First-principles data

At the r²SCAN level, trigonal Cu4Zn3Al2 (P-3m1, no. 164) shows a volume of 12.8 Å³/atom. According to r²SCAN, monoclinic Ba6RhAu3 (P21/c, no. 14) has a volume of 39.7 Å³/atom.